## IrSnSe₄ in C2/m
HSE06+D3(BJ) results
calculated band gap: 0.00 eV

## YTi₂Fe₃ in P4/mmm
r2SCAN results
calculated band gap: 0.00 eV